[r²SCAN] hexagonal sodium bismuthide(0001) [P63/mmc, no. 194], 14.4-Å-thick slab: mean nearest-neighbor separation = 3.148 Å, separation of the film's two opposite outermost atomic planes = 12.59 Å, separation of the closest pair of atoms = 3.119 Å
[PBEsol] PaSb2, (100) film, about 9 Å thick, with P for the outermost Sb: mean nearest-neighbor separation = 2.808 Å, z_max − z_min of the atomic positions = 6.296 Å, substituent–host nearest-neighbor distance in the film = 2.697 Å
[PBE] BaSrBi [Imm2], (010) surface, 10.6 Å film: mean nearest-neighbor separation = 3.486 Å, separation of the film's two opposite outermost atomic planes = 9.631 Å, separation of the closest pair of atoms = 3.295 Å
[PBEsol] TaYSi2(0 1 0) [Pmc21, no. 26], 10.6-Å-thick slab: mean nearest-neighbor separation = 2.566 Å, separation of the film's two opposite outermost atomic planes = 9.466 Å, separation of the closest pair of atoms = 2.387 Å
[r²SCAN] ferruccite (NaBF4) [Cmcm], (001) surface, 3.5 Å film: mean nearest-neighbor separation = 1.562 Å, separation of the film's two opposite outermost atomic planes = 2.276 Å, separation of the closest pair of atoms = 1.395 Å
[LDA] TaGeSi(0 1 0) [Fdd2, no. 43], 6.5-Å-thick slab: mean nearest-neighbor separation = 2.603 Å, separation of the film's two opposite outermost atomic planes = 4.677 Å, separation of the closest pair of atoms = 2.516 Å
[PBEsol] PtIrGeSi(0 1 0) [P21/m, no. 11], 7.2-Å-thick slab: mean nearest-neighbor separation = 2.377 Å, separation of the film's two opposite outermost atomic planes = 5.652 Å, separation of the closest pair of atoms = 2.325 Å
[PBEsol] MoW2Si6(0 0 1) [C222, no. 21], 6.6-Å-thick slab: mean nearest-neighbor separation = 2.520 Å, separation of the film's two opposite outermost atomic planes = 4.509 Å, separation of the closest pair of atoms = 2.438 Å
[PBEsol] Al2GaP3(1 0 0) [Imm2, no. 44], 7.7-Å-thick slab: mean nearest-neighbor separation = 2.333 Å, separation of the film's two opposite outermost atomic planes = 6.213 Å, separation of the closest pair of atoms = 2.319 Å
[LDA] NiWO4 [P2/c], (001) surface, 7.3 Å film (remark: doubtful): mean nearest-neighbor separation = 1.825 Å, separation of the closest pair of atoms = 1.746 Å
[PBE] Na4SbVAs4 [I222], (010) surface, 14.0 Å film: mean nearest-neighbor separation = 2.643 Å, separation of the film's two opposite outermost atomic planes = 14.20 Å, separation of the closest pair of atoms = 2.301 Å
[PBEsol] zirconium titanate(1 0 0) [Pmn21, no. 31], 7.8-Å-thick slab: mean nearest-neighbor separation = 1.851 Å, separation of the film's two opposite outermost atomic planes = 6.218 Å, separation of the closest pair of atoms = 1.791 Å
[PBEsol] VFeSi2(1 0 0) [P21, no. 4], 9.1-Å-thick slab (remark: doubtful): mean nearest-neighbor separation = 2.312 Å, separation of the film's two opposite outermost atomic planes = 7.670 Å, separation of the closest pair of atoms = 2.200 Å
[PBE+D3(BJ)] CeTe3 [Cmcm], sheet, 2 layers: mean nearest-neighbor separation = 3.153 Å, z_max − z_min of the atomic positions = 21.59 Å, average layer spacing d_avg = 12.53 Å
[PBE] AlB2-type vanadium diboride(11-20) [P6/mmm, no. 191], 6.0-Å-thick slab: mean nearest-neighbor separation = 1.895 Å, separation of the film's two opposite outermost atomic planes = 4.543 Å, separation of the closest pair of atoms = 1.690 Å
[r²SCAN] ZnCdSe2(11-20) [P3m1, no. 156], 4.1-Å-thick slab: mean nearest-neighbor separation = 2.430 Å, separation of the film's two opposite outermost atomic planes = 2.705 Å, separation of the closest pair of atoms = 2.377 Å
[r2SCAN+D3(BJ)] WReS4 [C2/m], sheet, 1 layer: mean nearest-neighbor separation = 2.387 Å, z_max − z_min of the atomic positions = 3.228 Å, unit-cell edge length a = 3.157 Å, lattice parameter b = 5.523 Å
[LDA] monoclinic GaAlO3 [C2/m], (001) surface, 16.5 Å film: mean nearest-neighbor separation = 1.830 Å, separation of the film's two opposite outermost atomic planes = 15.16 Å, separation of the closest pair of atoms = 1.800 Å
[r²SCAN] LuCsS2(11-20) [R-3m, no. 166], 6.0-Å-thick slab: mean nearest-neighbor separation = 2.830 Å, separation of the film's two opposite outermost atomic planes = 5.098 Å, separation of the closest pair of atoms = 2.535 Å
[PBE] MoTaZr(0 1 0) [Cmmm, no. 65], 20.8-Å-thick slab: mean nearest-neighbor separation = 2.705 Å, separation of the film's two opposite outermost atomic planes = 18.38 Å, separation of the closest pair of atoms = 2.588 Å
[r²SCAN] GaAlN2 [R3m], (11-20) surface, 4.7 Å film: mean nearest-neighbor separation = 1.830 Å, separation of the film's two opposite outermost atomic planes = 3.243 Å, separation of the closest pair of atoms = 1.789 Å
[PBEsol] tantalum(V) oxide(0 1 0) [Pmmn, no. 59], 6.5-Å-thick slab: mean nearest-neighbor separation = 1.926 Å, separation of the film's two opposite outermost atomic planes = 4.523 Å, separation of the closest pair of atoms = 1.879 Å
[PBE+D3(BJ)] berndtite (tin(IV) sulfide) [P-3m1, no. 164], nanosheet, 5-layer: mean nearest-neighbor separation = 2.582 Å, z_max − z_min of the atomic positions = 26.21 Å, average layer spacing d_avg = 5.812 Å
[PBEsol] Pd2CaAs2(1 0 0) [I4/mmm, no. 139], 8.6-Å-thick slab: mean nearest-neighbor separation = 2.573 Å, separation of the film's two opposite outermost atomic planes = 6.933 Å, separation of the closest pair of atoms = 2.430 Å
[PBEsol] AlGa2In2As5(11-20) [R3m, no. 160], 4.1-Å-thick slab: mean nearest-neighbor separation = 2.443 Å, separation of the film's two opposite outermost atomic planes = 2.821 Å, separation of the closest pair of atoms = 2.395 Å
[r2SCAN+D3(BJ)] 3R-MoS2 [R3m], sheet, 2 layers: mean nearest-neighbor separation = 2.401 Å, z_max − z_min of the atomic positions = 9.279 Å, average layer spacing d_avg = 6.171 Å
[LDA] dititanium nitride(0 0 1) [I41/amd, no. 141], 10.9-Å-thick slab: mean nearest-neighbor separation = 2.021 Å, separation of the film's two opposite outermost atomic planes = 8.919 Å, separation of the closest pair of atoms = 1.986 Å
[PBEsol] CdPt2Sr2(1 0 0) [Immm, no. 71], 6.8-Å-thick slab: mean nearest-neighbor separation = 2.798 Å, separation of the film's two opposite outermost atomic planes = 4.807 Å, separation of the closest pair of atoms = 2.559 Å
[r²SCAN] MgHg2Te3 [I-4m2], (100) surface, 9.2 Å film: mean nearest-neighbor separation = 2.773 Å, separation of the film's two opposite outermost atomic planes = 7.529 Å, separation of the closest pair of atoms = 2.747 Å
[PBE] MoZr2HfC4(0 1 0) [Cm, no. 8], 4.9-Å-thick slab: mean nearest-neighbor separation = 2.133 Å, separation of the film's two opposite outermost atomic planes = 3.422 Å, separation of the closest pair of atoms = 1.982 Å
[PBEsol] ZrHfN2(0 0 1) [I41/amd, no. 141], 4.5-Å-thick slab: mean nearest-neighbor separation = 2.196 Å, separation of the film's two opposite outermost atomic planes = 2.345 Å, separation of the closest pair of atoms = 2.160 Å
[PBE] PtZrSi(1 1 0) [F-43m, no. 216], 4.3-Å-thick slab: mean nearest-neighbor separation = 2.525 Å, separation of the film's two opposite outermost atomic planes = 2.120 Å, separation of the closest pair of atoms = 2.518 Å